First-principles data

## Mg4La2PtCu (space group Amm2), Mn substituting for Cu, 1 in 4
PBEsol results
remark: doubtful
substitution energy: 1.34 eV

## Sc4AsSe3 (space group I4/mmm, #139), Sb-for-As substitution, 1 in 4
PET-MAD-S 1.6 (machine-learned potential) results
substitution energy: 1.28 eV

## NaCl-type HfC, Pd-for-Hf substitution, 1 in 16
PET-OMAD-S (machine-learned potential) results
substitution energy: 5.25 eV

## wurtzite AlN (space group P63mc), Cr substituting for Al, 1 in 36
SevenNet-0 (machine-learned potential) results
substitution energy: 2.72 eV

## AuCu I, Co-for-Cu substitution, 1 in 16
PET-OMat-S (machine-learned potential) results
substitution energy: 0.91 eV

## In4Al2N3P3 (space group Cm), Se substituting for P (next to 2 Al and 2 In), 1 in 9
HSE06 results
substitution energy: -0.71 eV

## Cs2Li2HfSe4 (space group C222, #21), Ba-for-Cs substitution, 1 in 8
MACE-MPA-0 (machine-learned potential) results
substitution energy: -0.24 eV

## Zr3Se2Te4 (space group P-3m1), Bi substituting for Zr (next to 6 Te), 1 in 12
rVV10 results
substitution energy: 3.06 eV

## YScMn2CSi2 (space group Cm, #8), Ni-for-Mn substitution (site 1 of 2), 1 in 8
r2SCAN results
substitution energy: -0.26 eV

## SrPd4Al8 (space group C2/m, #12), Pt-for-Pd substitution, 1 in 8
optB88-vdW results
remark: doubtful: it includes the strain energy of another functional's geometry
substitution energy: -0.54 eV

## TaVGe (space group P-62m, #189), Ti-for-vanadium substitution, 1 in 9
SevenNet-l3i5 (machine-learned potential) results
substitution energy: -0.49 eV

## Sr2MgRh4As3 (space group C222, #21), Ga-for-As substitution (4-fold site), 1 in 9
MACE-MPA-0 (machine-learned potential) results
substitution energy: 0.36 eV

## Be12Fe (space group I4/mmm, #139), Cu-for-Fe substitution, 1 in 4
r2SCAN results
substitution energy: 0.65 eV

## MoIrSi (space group Pnma, #62), Ga-for-Si substitution, 1 in 8
PBEsol results
substitution energy: 1.48 eV

## NaHgPO4 (space group Cmcm, #63), Si-for-P substitution, 1 in 4
PET-OMat-S (machine-learned potential) results
substitution energy: 1.28 eV

## Fe4Al3Ge (space group P4/mmm, #123), Ga-for-Al substitution (site 2 of 2), 1 in 12
PBEsol results
substitution energy: 0.48 eV